| Crystal | Symmetry | Method | Bulk modulus calculated with the HSE06 hybrid functional [GPa] | Shear modulus calculated with the HSE06 hybrid functional [GPa] | Young's modulus E from the HSE06 hybrid functional [GPa] |
|---|---|---|---|---|---|
| antiperovskite Ca3SnO | Pm-3m | HSE | 59 | 51 | 119 |
| Pb3In4O12 | P-1 | HSE | 163 | 55 | 149 |
| Sr3BiN | Pm-3m | HSE | 47.1 | 40 | 93 |
| stannite copper zinc germanium sulfide | I-42m | HSE | 77 | 35 | 92 |